Computed values

Compound  Symmetry  Case  Method  Result
Zr₄HfC₄  P4₁  -  r2SCAN  crystal density 7.55 g/cm^3; E_hull (compound itself excluded from the hull) -1 meV atom⁻¹; cohesive energy per atom 7.59 eV per atom; DOS at the Fermi level 0.23 per eV per atom
Fe5B12N12Se2S3  P1  -  r2SCAN  ΔHf -1.09 eV per atom
Cu₃LaSb₂  Cmcm  -  r2SCAN+rVV10  crystal density 7.97 g/cm^3; E_hull (compound itself excluded from the hull) 160 meV atom⁻¹; cohesive energy per atom 4.11 eV per atom; DOS at the Fermi level 0.29 per eV per atom
MnLaC  P4/nmm  -  r2SCAN+rVV10  volume 17.4 Å3/atom
Fe₃ZrScGe  P6₃mc  double counting: fixed, bands: pbesol, kelvin: 600  PBEsol+DMFT at 600 K with a fixed double counting  minimum of the magnetic-ion character at the VBM and at the CBM (DMFT, 0 if gapless or if the gap is set by a wide band) 0.00 %
SnZn₂Sb₂  C2/m  (401̄) slab  r2SCAN+rVV10  work function φ 4.66 eV
BaGa2TiO6  P21/c  -  r2SCAN  volume 13.7 Å3/atom
RuHfZnO₆  P321  -  r2SCAN  volume 11.1 Å3/atom